DFT results

amorphous form of InGaZnO$_{4}$, O atom (neighbours Zn at 1.91 Å (which has 4 O), Zn at 1.96 Å (5 O), Zn at 1.99 Å (5 O), Zn at 2.07 Å (4 O)), defect-free, melt-quenched sample 6 by LAK ΔSCF on r2SCAN geometries (remark: not checked against measurements; a learned potential made the glass) => ΔBE(O 1s) relative to the O mean in the defect-free film 0.03 eV